Calculated properties

* Al substituting for Sc at the Σ11 (113)[1-10] symmetric tilt grain boundary in L12 Al3Sc, solute coverage 0.9 atoms/nm²: GGA-PBEsol (remark: not checked against measurements) segregation energy from the same sort of site in bulk Al3Sc (negative if bound) at the most stable site -0.93 eV